First-principles data

| Formula | System | Theory | Result |
|---|---|---|---|
| gaseous Se(SiMe3)F⁺ | doublet, cation of: fluoro(trimethylsilyl)selenium | ωB97X-D3(BJ) | Se-Si distance 2.453 Å; Se-F distance 1.706 Å; F-Se-Si angle 96 degrees |
| gaseous Se(SiMe3)2⁺ | doublet, cation of: bis(trimethylsilyl)selenium | ωB97X-D3(BJ) | Se-Si distance (center to ligand) 2.384 Å; Si-Se-Si angle 107 degrees |